Calculated properties

dimerized Si(100) (2×1) with a monolayer of Cl, one on each dimer atom, surface Si atom (bonded to 3 Si, and to C of the adsorbate; 1.8 Å below the adsorbate-free surface's top heavy atom) beside reacted AlHMe2 (split into CH4AlCl (with Cl from the slab, on Cl) and CH3 (on Si)), at a coverage of 0.85/nm² by HSE06 ΔSCF on r2SCAN+rVV10 geometries (remark: its lab check passed, but had no case like this; other products may be lower) -> EB(Si 2p3/2) (adsorbate-free surface E_vac = 0, calibrated to one experimental line) 105.36 eV, Si 2p3/2 core-level shift with respect to the substrate line 0.29 eV
clean β-Si3N4(0001) surface, Si atom (bonded to 2 H and 2 I) of intact adsorbed SiH2I2, at a coverage of 0.67/nm² by HSE06 ΔSCF on r2SCAN+rVV10 geometries (remark: its lab check passed, but had no case like this; the surface is metastable, as it has a lower form; at best metastable, as a reacted form is lower) -> EB(Si 2p3/2) (adsorbate-free surface E_vac = 0, calibrated to one experimental line) 108.00 eV, Si 2p3/2 core-level shift with respect to the substrate line 1.19 eV